Calculated properties

## cubic AlSb (F-43m, #216), Sr on the Al site, with the pure elements as reservoirs
rev-vdW-DF2 with HSE06 band edges results
remark: not converged with the cell's size; not checked against measurements
formation energy with Fermi level in mid gap: 0.51 eV
most stable charge with Fermi level in mid gap: -1 e

## bare α-Al2O3(0001) slab, band of the Si-O stretch of O bonded to three Al and Si (mixed with the symmetric Al-O stretch of O bonded to three Al and Si; one mode per cell) at the reacting site after the step SiMe3Cl → SiMe3* + Cl*, 1.4 nm² cell
PBEsol results
remark: such values missed their lab check in r2SCAN+rVV10; other bonds also changed, which the equation doesn't show; the product may have lower forms
harmonic wavenumber: 739 cm-1